Calculated properties

crystal; case; functional; remark; C_Q(¹⁷O) [MHz]
amorphous InGaZnO4 (cooled at 3 K/ps); "O atom (bonded to 2 In and 2 Zn; 3.53 Å from the defect) at an O vacancy holding two H (charge +2; as one H on metal and a hydroxyl; the missing O was bonded to 1 In, 1 Ga and 1 Zn; nearest metals In at 2.0 Å, Ga at 2.0 Å, Zn at 2.5 Å, Zn at 2.9 Å and Ga at 2.9 Å)"; HSE06 on r2SCAN geometries; "such values missed their lab check; a learned potential made the glass"; 2.68